| crystal | method | remark | energy of the substitutional S above the most stable state of S there [eV] | energy of the pair of substitutional S and a vacancy on Cu sites above the most stable state of S there [eV] |
|---|---|---|---|---|
| bulk diffusion of S in fcc Cu | RPBE | the same calculation in r2SCAN missed its lab check | 0.00 | 0.64 |